* PbIn2SnCl6 (R3, no. 146): r2SCAN shifted to the HSE06 gap + spin-orbit coupling photon energy at which the direct absorption coefficient reaches 1 μm⁻¹ 3.19 eV, theoretical offset of the absorption onset above the band gap 0.17 eV, photon energy at which the direct absorption coefficient reaches 10 μm⁻¹ 3.23 eV, α_direct at λ = 589 nm 0.00 per μm, maximum theoretical PV efficiency for a 0.5-micrometer-thick absorber (direct absorption only) 2.7 %